Simulation summary

Q: What does DFT (LDA) give for the NaMnSb(100) surface (P4/nmm) (10.8 Å thick film) (remark: not the ground state; doubtful: it includes the strain energy of another functional's geometry)?
A: The surface energy γ is 0.80 J/m^2.

Task: estimate the DFT-PBE result for Mg substituting for Cr in AgCrZrSe4 (P2/m) (1 in 4).
Answer: a-axis lattice constant 6.463 Å, b-axis lattice constant 3.773 Å, lattice parameter c 6.773 Å, mean dopant-site bond length (CN = 6) 2.755 Å and per-atom volume change ΔV/V_0 0.106 %